Simulation summary

LaCu2In5 [Immm, orthorhombic] | DFT-r2SCAN | reflectivity at 450 nm 65 % | reflectivity at 550 nm 68 % | reflectivity at 633 nm 69 % | reflectivity at 650 nm 68 %